Computed values

optB88-vdW//rev-vdW-DF2 gives the reaction Al(N(CH3)2)2(acac)* → Al(N(CH3)2)2* + acac* on Al/Cu-terminated η2-CuAl(001) (axes b < c < a) (acac: acetylacetonate) (remark: the same calculation in rev-vdW-DF2 missed its lab check; no saddle, and the path may rise further) an energy of the proposed path's top above the adsorbed reactant of 1.43 eV and an energy of the proposed path's top relative to the gas-phase reactant of -2.00 eV.
DFT (r2SCAN) predicts that an In atom (bonded to 6 O; 2.16 Å from the defect) at an O vacancy with one H 4.1 Å away (charge +1; as H on metal; the missing O was bonded to 4 In; the metals nearest to the vacant site are In at 2.2 Å, In at 2.3 Å, In at 2.5 Å, In at 2.7 Å and Zn at 2.9 Å) in amorphous In-Zn oxide (In:Zn = 5:1) (remark: not checked against measurements; a learned potential made the glass; without the cell's charged background, about 0.2 eV higher per unit of positive charge; with the core hole its sign may differ) has an initial-state In 1s binding-energy shift (relative to its element's mean in the defect-free film) of 0.17 eV and an initial-state In 1s binding-energy shift (relative to the same atom without the defect) of 0.33 eV.
B3LYP-D4/C-PCM predicts that the intermediate in the aqueous oxidation of the Si-Si bond of Si(OH)2-Si on an edge of a ten-atom cage cut from silicon and capped with H, as on a (100) face (a cluster model of silicon) by H2O2 with NH3 (3 further explicit waters, etchant at 1 mol/L, its parts already together, multistep oxidation; at this point: adduct) has a Si-Si distance (bond to the leaving group) of 2.391 Å.
DFT (r2SCAN) predicts that Se on O's site in alpha-NbO2 (I41/a) (on the 16f site with 3 Nb neighbours at a mean 2.04 Å) (remark: this charge state isn't settled) has a distance from the Se atom to its nearest neighbour, Nb (charge +2) of 2.40 Å and a displacement of the Se atom from the lattice site (charge +2) of 0.13 Å.
HSE06 on r²SCAN geometries predicts that an In atom (bonded to 6 O at 2.13 to 2.34 Å) in amorphous InGaZnO_x (In/Ga/Zn molar ratio 1/2/1) (quenched structure 6, no defects) (remark: such values missed their lab check, which had only other elements; a learned potential made the glass) has a quadrupole coupling C_Q of ¹¹⁵In of 170 MHz.
r²SCAN-D4/SMD//B3LYP-D4 predicts that H₂O₂ cleavage of the Si–N bond in Si(OH)₃–N(SiH₃)₂ (Si3N4 cluster model) in aqueous solution, without O–O bond scission (3 additional explicit H₂O, etchant at 1 mol L⁻¹, associative reaction path) (remark: this method missed its lab check; the change with temperature is unreliable; ωB97M-V's Si-N barriers are far below those from measured etch rates) has a log10 of the Eyring rate per bond in s⁻¹ (80 °C, 1 mol/L of etchant) of -1.6.
r²SCAN on HSE06 geometries predicts that interstitial Pt in 4H-SiC (P63mc) (4H polytype, charge +1, spin 1/2, about C1 symmetry, nucleus: C with 4 Si at 1.85 to 1.91 Å, 2.68 Å from the atom with the most spin) (remark: in a test radical the isotropic part was over 25% off the all-electron value) has an isotropic ¹³C hyperfine coupling a of 13.5 MHz and an axial ¹³C hyperfine coupling b (A∥ = a + 2b) of 2.20 MHz.
PBEsol ΔSCF on r²SCAN+rVV10 geometries predicts that a Hf atom (bonded to 4 Cl, and to 2 N of the surface) of intact adsorbed HfCl4 on GaN(101̄0) with one NH₂ adsorbed at each top-layer Ga site and one H at each top-layer N site (surface coverage 1.01 nm⁻²) (remark: not checked against measurements; less sure for a transition metal in a compound) has a core-level Hf 4f7/2 binding-energy shift (relative to Hf bonded to 4 Cl in gaseous HfCl4) of -3.21 eV.
r²SCAN+rVV10//rev-vdW-DF2 predicts that the reaction Mo(PhEt)2* → Mo(cyclo[C(CHCH3)CHCHCHCHCH])(PhEt)* + H* on Mo(321) precovered with 7.8 O per nm² (1.67 nm² cell, PhEt: ethylbenzene) (remark: the same calculation in rev-vdW-DF2 missed its lab check on clean surfaces' barriers; a pose with a barely broken bond is lower; an adsorbate's ring lies on the surface, and has nearly left its metal; an adsorbed state may be short-lived) has an activation barrier from the adsorbed reactant of 0.54 eV.
DFT (r2SCAN) predicts that C_{O}–Sr_{Zr} in monoclinic zirconium dioxide (P2₁/c) (charge +2, at a 3-fold site of O, C1 symmetry, local vibrational mode: the highest of 3) (remark: its lab check passed, but had no case like this; the structure may be metastable in r2SCAN) has a harmonic wavenumber of 1308 cm-1, a harmonic wavenumber (¹³C in place of ¹²C at the defect's C) of 1276 cm-1 and a harmonic wavenumber (¹⁸O in place of ¹⁶O at an O 1.30 Å from the defect's C) of 1290 cm-1.
DD-RSH-CAM predicts that Pᵢ in ceria (cerium dioxide) (remark: a lower state may be missing; an unsure finite-size correction; this method missed its lab check on levels) has an emission width at 300 K (hole capture at charge +4) of 0.73 eV.
ωB97M-V//ωB97X-D3(BJ) predicts that the gas-phase dissociative ionization e⁻ + Hf(NMe2)2(OH)2 → Hf(NMe2)(OH)2 + NMe2⁺ (rearranged) + 2 e⁻ (remark: not checked against measurements) has a thermochemical threshold energy at 0 K of 9.74 eV.
HSE06 on r²SCAN geometries predicts that interstitial F at the 90° Shockley partial in Ge (Fd-3m) (Burgers vector 1/6⟨112⟩, line along ⟨110⟩, glide plane (111), core structure: glide set, with the single-period reconstruction, one defect per 16.1 Å of line) (remark: not checked against measurements; an electronic state is unsure) has a most stable charge state (at the core, Fermi level at mid-gap) of -1 e, a most stable charge state (in the bulk, Fermi level at mid-gap) of -1 e, a transition level above the bulk valence band (+1/-1, at the core) of 0.23 eV and a transition level above the bulk valence band (+1/-1, in the bulk) of 0.14 eV.
rev-vdW-DF2 on r²SCAN+rVV10 geometries gives the reaction Se-Se + H2O → Se-OH + H-Se of one molecule with one Se-Se bond in As₂Se₃ with an amorphous structure (at one 2.36 Å bond picked for a low product, with the attacked Se bonded to 1 Se and 1 As, and the leaving Se to 1 Se and 1 As at an angle of 108° to the bond) (remark: barely checked against measurements; a learned potential made the glass; other bonds change too; probably about 0.2 eV too low, to judge by coupled cluster on molecules; the highest of 2 saddles; a higher saddle may lie on the way) a transition-state energy (relative to the free gas and the empty glass) of 1.61 eV and an activation barrier (from the molecule's lowest state beside the bond) of 2.09 eV.
DFT (r2SCAN) gives magnesium interstitial migration in dimolybdenum nitride (I4₁/amd) a Bader charge of Mg (in the lowest state) of 1.57 e, a magnetic moment of Mg (in the lowest state) of 0 μB, a relaxation volume (in the lowest state) of 18.9 Å³, a shortest Mg-N distance (in the lowest state) of 2.20 Å and a shortest Mg-Mo distance (in the lowest state) of 2.34 Å.
r²SCAN on r²SCAN+rVV10 geometries predicts that one triplet O2 molecule in amorphous ZrSiO4 (at one cell's bottleneck, in a ring of 2 Zr, 3 Si and 5 O atoms, centred 1.89 Å from the nearest atom of the undisturbed glass, closest contact O to O 2.21 Å) (remark: not checked against measurements; a learned potential made the glass; the search can miss sites where the gas takes an electron or reacts) has a barrier to permeation (highest point of the easiest path through the glass, relative to the free gas) of 2.38 eV and a barrier to diffusion (highest point of the easiest path through the glass, relative to the lowest site) of 1.93 eV.
ωB97M-V//ωB97X-D3(BJ) predicts that the gas-phase dissociation Nb(SiMe3)F4 → Nb(SiMe3)F3 + F (remark: not checked against measurements) has a bond dissociation energy at 0 K of 5.34 eV.
r²SCAN+rVV10 on rescaled r²SCAN geometries predicts that interstitial He in Ni2Al3 (P-3m1) (most stable site, He next to 8 Al and 6 Ni, He taken from He gas) (remark: not checked against measurements) has a solution energy (without zero-point energy) of 1.68 eV and a solution energy (with zero-point energy from r2SCAN) of 1.78 eV.
hybrid DFT (HSE06) predicts that substitutional hydrogen on an oxygen site, H_O, in amorphous gallium tin zinc oxide (Ga:Sn:Zn = 1:2:4) (average over sites, Fermi energy at the conduction band bottom, with respect to ½O₂ and ½H₂) (remark: a learned potential made the glass; not checked against measurements; some of its traps are shallow in r2SCAN, and may ionise in a larger cell; at some sites another trap is over 1 eV lower) has a formation energy (charge -1) of 3.87 eV.
hybrid DFT (HSE06) gives La_{Al}–Zn_{Al} in corundum (aluminum oxide) (charge 0, spin 1/2, about C1 symmetry, nucleus: Al with 6 O at 1.80 to 1.98 Å, 1.97 Å from the atom with the most spin) (remark: the isotropic part lacks core polarization) a principal ²⁷Al hyperfine value (smallest in size) of -13.2 MHz, a principal ²⁷Al hyperfine value (middle in size) of -14.7 MHz and a principal ²⁷Al hyperfine value (largest in size) of -15.5 MHz.
hybrid DFT (HSE06) predicts that Y_{Hf}–Cuᵢ in monoclinic hafnia (P2₁/c) (ground-state configuration in each charge state) (remark: the supercell may bias an open shell's anisotropy; not checked against measurements) has a lowest principal value of the elastic dipole (positive if it expands the crystal) (charge +1, Fermi level at the valence band top) of 10.3 eV, a middle principal value of the elastic dipole (positive if it expands the crystal) (charge +1, Fermi level at the valence band top) of 16.1 eV and a highest principal value of the elastic dipole (positive if it expands the crystal) (charge +1, Fermi level at the valence band top) of 24.0 eV.
hybrid DFT (HSE06) gives C_{Si}–S_{O} in α-quartz silicon dioxide (ground-state configuration in each charge state) (remark: the supercell may bias an open shell's anisotropy; not checked against measurements) a slope of the formation energy with tensile biaxial strain in the (001) plane (charge +1, Fermi level at the valence band top) of 19 meV/%, a slope of the formation energy with tensile strain under uniaxial stress along [100] (charge +1, Fermi level at the valence band top, minimum over orientations) of -43 meV/% and a slope of the formation energy with tensile strain under uniaxial stress along [100] (charge +1, Fermi level at the valence band top, maximum over orientations) of 64 meV/%.
DFT (r2SCAN) predicts that an In atom (bonded to 5 O; 3.12 Å from the defect) at interstitial H (charge -1; as a hydroxyl; nearest metals Zn at 2.4 Å, Zn at 2.5 Å, Zn at 2.5 Å, Zn at 2.6 Å and In at 3.0 Å) in non-crystalline In-Zn oxide of metal composition In:Zn = 2:1 (remark: such values missed their lab check, which had only other elements; a learned potential made the glass; it may ionize in a larger cell; metals trap two of the electrons, and in HSE06 such forms are almost never as stable as charge +1) has a quadrupole coupling C_Q of ¹¹⁵In of -303 MHz and a field-gradient asymmetry η of 0.63.
transition-state theory on r²SCAN on r²SCAN+rVV10 geometries predicts that one Ne atom in Sc₂O₃ with an amorphous structure (remark: not checked against measurements; a learned potential made the glass; uncertain by an order of magnitude or more; a real film may be far more permeable; in some cells one of the path's saddles is unconfirmed, so the barrier may be too low, or a lower path may be missing, or the gas only turns or shifts at the saddle) has a log10 of the permeability in mol/(m s Pa) (dilute gas, 25 °C, median over 5 cells) of -60.3, a log10 of the permeability in mol/(m s Pa) (dilute gas, 200 °C, median over 5 cells) of -43.2 and a log10 of the permeability in mol/(m s Pa) (dilute gas, 400 °C, median over 5 cells) of -34.5.
r²SCAN ΔSCF on HSE06 geometries gives an Al atom (bonded to 3 O at 1.73 to 1.88 Å and 1 Al at 2.81 Å; 1.5 Å from the defect's centre; 3.4 Å into the amorphous Al2O3 from the interface) at an O vacancy (charge 0; 4.3 Å into the amorphous Al2O3 from the interface) in a stack of (001)Si/Al₂O₃ structure (remark: atoms' shifts narrowly missed their lab check; one small model of the interface; the frozen core made Al's shifts 12% off in test molecules) a core-level Al 2p binding-energy shift (relative to the same atom without the defect) of -0.72 eV.
LDA on PBEsol geometries predicts that Ag randomly substituted for Cu in copper (Fm3̄m) (5.8 defects per 100 lattice sites) has a density of states at the Fermi level of 0.30 states/(eV atom).
DFT (r2SCAN) predicts that an O atom (bonded to 2 Ga; to 3 Ga without the defect; 2.69 Å from the defect) at an O vacancy holding two H (charge 0; as two H on metals; the missing O was bonded to 3 Ga; nearest metals Ga at 1.9 Å, Ga at 2.3 Å, Ga at 2.7 Å, Ga at 3.0 Å and Ga at 3.3 Å) in amorphous In-Ga oxide (In:Ga = 1:2) (remark: such values missed their lab check; a learned potential made the glass; includes a lasting rearrangement of the glass; the sign means little, as η is near 1) has a quadrupole coupling C_Q of ¹⁷O of 4.13 MHz and a field-gradient asymmetry η of 0.97.
DFT (PBEsol) predicts that the 8-formula-unit perovskite SrZrO₃ cell containing 1 Zn in place of Zr and 1 vacant O site (most stable configuration found, fully relaxed, P1 symmetry, pseudocubic a ≤ b ≤ c, clamped single-domain values at 0 K) (remark: the same calculation in r2SCAN+rVV10 missed its lab check; the cell is polar, so this may be a frozen ferroelectric's response) has a lowest principal static permittivity of 27.5, a middle principal static permittivity of 31.6 and a highest principal static permittivity of 35.8.
r²SCAN+rVV10 gives AlN(101̄0):NH₂,H (one NH₂ per top Al, one H per top N) with 2.2 NH₂ nm⁻² → Br (surface area of 0.93 nm² per cell) (remark: from a provisional projection) a mean Br-Al ICOHP (added Br bonded to 1 Al) of -6.08 eV and a mean Br-Al bond order ICOBI (added Br bonded to 1 Al) of 0.78.
PBE0-D3(BJ)/SMD//B3LYP-D4 predicts that the aqueous oxidation of the Ge-Si bond of GeH(SiH3)(OH)-SiH3 (a cluster model of SiGe) by H2O2 with HCl (3 further explicit waters, etchant at 1 mol/L, its parts already together, multistep oxidation) (remark: this method missed its lab check; the change with temperature is unreliable; ωB97M-V's barriers for Ge and SiGe are far above those from measured etch rates) has a log10 of the Eyring rate per bond in s⁻¹ (80 °C, 1 mol/L of preassociated etchant) of -1.9.
r²SCAN+rVV10 predicts that one He atom in amorphous GeSe (remark: not checked against measurements; a learned potential made the glass) has a solution energy at the lowest site (from the free gas, negative if bound, median over 5 cells) of 0.06 eV and a solution energy at the lowest site with zero-point energy (from the free gas, negative if bound, median over 5 cells) of 0.09 eV.
PBEsol at r²SCAN's lattice predicts that Ag on Zn's site next to Al on Zn's site in wurtzite ZnO (P63mc) (charge +1, C1 symmetry, local vibrational mode: the highest of 8, mainly a stretch of O-Al) (remark: its lab check passed, but had no case like this) has a harmonic wavenumber of 723 cm-1.